First-principles data

| Formula | Space group | Case | Method | Result |
|---|---|---|---|---|
| TbRu2B2 | I4/mmm | - | r2SCAN | lowest Γ-point phonon frequency excluding acoustic modes (imaginary reported as negative) 90.83 cm^-1 |
| MnCo | Pm-3m | +3.6% biaxial strain in the (110) plane, other dimensions held | PBEsol | lowest Γ-point phonon frequency excluding acoustic modes (imaginary reported as negative) 222.8 cm^-1 |
| stannite Cu2HgSnS4 | - | -2% axial strain in the [110] direction | PBEsol | lowest Γ-point phonon frequency excluding acoustic modes (imaginary reported as negative) 44.23 cm^-1 |
| CsLiHfF6 | P312 | - | PBEsol | lowest Γ-point phonon frequency excluding acoustic modes (imaginary reported as negative) 44.88 cm^-1; average electronic part of the relative permittivity 2.050; long-wavelength index of refraction (isotropic average) 1.432; birefringence (ne − no) 0.000 |